Ca3Ir4Ge4 (calcium iridium germanide) in I-43m, #217 by r²SCAN => bulk elastic modulus 133 GPa
CaSc2Te4 (calcium scandium telluride) in C2/m, #12 by r²SCAN => bulk elastic modulus 37 GPa
LaNi4P3 (lanthanum nickel phosphide) in P4/mmm, #123 by GGA-PBEsol => bulk elastic modulus 120 GPa
Tl2TiF6 (thallium titanium fluoride) in P-3m1, #164 by r²SCAN => bulk elastic modulus 35 GPa
2H-barium nickelate in P6_3/mmc, #194 by r2SCAN+U => bulk elastic modulus 99 GPa
Tb2RhIr in Fm-3m by r²SCAN => bulk elastic modulus 131 GPa
pyrochlore terbium pyrogermanate by r²SCAN => bulk elastic modulus 218 GPa
AgBTe2 in I-42d, #122 by r²SCAN => bulk elastic modulus 63 GPa